DFT results

At the r2SCAN meta-GGA level, Ca4PdN2 [Cmcm, #63] shows a theoretical Eg^dir of 0.86 eV.